First-principles data

Calculations on the nickel-containing Σ = 5 (001) twist boundary in face-centred cubic Cu (substitutional at Cu site, 3.13 solute atoms/nm²) with r2SCAN (remark: the solute's site lies off the boundary plane) yield a minimum Ni-Cu distance of 2.46 Å, a Bader charge on the nickel solute of -0.08 e and a normal expansion relative to the clean grain boundary of -0.04 Å.